Q: What does BEEF-vdW give for V2WNi in P4/mmm?
A: The D(E) averaged from about 0.4 eV below to about 0.4 eV above E_F is 1.211 states/eV per atom.

Task: estimate the PET-OMat-S (machine-learned potential) result for CdHgZn2Te4 in I-4.
Answer: E_form -0.4 eV atom⁻¹

Task: estimate the DFT (PBEsol) result for Sn substituting for Al in Au8Ag3Al2 in Cmmm (1 in 4).
Answer: substitutional energy 1.2 eV

Q: What does r2SCAN meta-GGA give for BeCdHg3S5 in P1?
A: The E_form is -0.5 eV atom⁻¹.

Task: estimate the SevenNet-l3i5 (machine-learned potential) result for the (010) surface of NiV2Se4 in C2/m (6.7 Å film).
Answer: surface energy per unit area 0.4 J/m^2

Q: What does mBJ give for Si substituting for As (Si_As) in InAs (indium arsenide) (site fraction 1/16) (remark: doubtful)?
A: The total spin magnetic moment of the cell is 0.000 Bohr magnetons and the maximum site-projected spin moment is 0.000 Bohr magnetons.

Q: What does MACE-MPA-0+D3(BJ) (machine-learned potential) give for Ca4Al3GaAs4O4 in Cm?
A: The transverse acoustic velocity v_T in polycrystalline form is 3.210 km/s and the Debye temperature (elastic) is 404.1 K.

Task: estimate the PET-OMat-S (machine-learned potential) result for Sc2IrRhPt2Zn2 in P-4m2.
Answer: energy of mixing ΔE_mix (reference states: ScRhPtZn and ScIrPtZn, both in space group F-43m) 0.007 meV/atom

Q: What does DFT (PBEsol) give for Ca2RhAl3 in P6_3/mmc?
A: The elastic stiffness c33 is 170.9 GPa, the elastic stiffness c44 is 55.30 GPa, the Poisson's ratio (Hill) is 0.232, the longitudinal wave speed c_L in a polycrystal is 6.163 km/s, the transverse acoustic velocity v_T in polycrystalline form is 3.639 km/s and the Debye temperature (elastic) is 447.4 K.

Q: What does MACE-MPA-0 (machine-learned potential) give for ZrTaC2 in C2/m?
A: The volume per atom is 12 Å³ per atom.

Q: What does WC give for the (010) URuB4 surface in Cmmm (thickness t = 14.0 Å) (remark: doubtful: it includes the strain energy of another functional's geometry)?
A: The surface energy per unit area is 3.1 J/m^2.

Task: estimate the r2SCAN meta-GGA result for F substituting for N (F_N) (next to 2 Hf, 3 Nb and 1 Zr) in HfZrNb2N4 in C2/m (4.17% F-doped).
Answer: D(E) averaged from about 0.4 eV below to about 0.4 eV above E_F 0.276 states/eV per atom

Task: estimate the DFT (PBEsol) result for the (100) InGaBSb3 surface in Imm2 (thickness t = 4.1 Å).
Answer: surface energy per unit area 0.5 J/m^2

Q: What does HSE06 hybrid DFT give for WPO4F in C2/c?
A: The D(E) averaged from about 0.4 eV below to about 0.4 eV above E_F is 0.126 states/eV per atom.

Q: What does DFT-LDA give for a neutral As vacancy (next to 6 Ca and 3 Cu) in CaCuAs in P31m (27-atom cell, from the pure elements) (remark: doubtful: it includes the strain energy of another functional's geometry)?
A: The E_form is 3.6 eV.

Q: What does DFT (PBEsol) give for the (10-10) surface of TaFeB in P-62m (10.2 Å film)?
A: The surface energy per unit area is 4.1 J/m^2.

Task: estimate the WC result for BaPdS2 in Cmcm.
Answer: calculated band gap 0.2 eV

Q: What does DFT-LDA give for Rh substituting for Sn (Rh_Sn) in kesterite-type CZTS (site fraction 1/4) (remark: doubtful: the moment doesn't fit the electron count, so bands are partly filled on this k-mesh)?
A: The calculated E_LUMO − E_HOMO is 0.000 eV.

Task: estimate the r2SCAN meta-GGA result for the (110) MgRh2Si surface in Fm-3m (thickness t = 8.4 Å).
Answer: E_vac − E_F 4.4 eV

Q: What does SOGGA give for Sr3Pd6Sn3As2P in Fmm2?
A: The calculated band gap is 0.0 eV.

Task: estimate the optPBE-vdW result for Cr substituting for V in VAgGa in P4/nmm (1 in 8).
Answer: substitutional energy 0.2 eV

Q: What does r2SCAN meta-GGA give for Fr3Cu3Sb2 in R-3m?
A: The E_form is -0.2 eV atom⁻¹.

Task: estimate the DFT-LDA result for Ti4Fe2As3 in Amm2.
Answer: magnetic moment per atom 0.3 μB/atom

Q: What does r2SCAN meta-GGA give for a neutral Pd-on-Rh antisite (Pd_Rh) in Ca4RhPd3 in P4/mmm (periodic cell with 32 atoms)?
A: The D(E) averaged from about 0.4 eV below to about 0.4 eV above E_F is 0.375 states/eV per atom.